| compound | symmetry | case | functional | remark | Eb,p (classical, CC diagram, q = -2 before capture) [eV] | Marcus activation energy for hole capture by the defect in charge state -2 [eV] |
|---|---|---|---|---|---|---|
| monoclinic HfO2 | P21/c, monoclinic | Sn_Hf, net magnetization 1 μB (q = -1), 0 μB (q = -2) | r2SCAN meta-GGA | one charge is never the lowest (negative U); the host also self-traps holes; such barriers missed their lab check, and real ones can be far lower | 1.72 | 1.60 |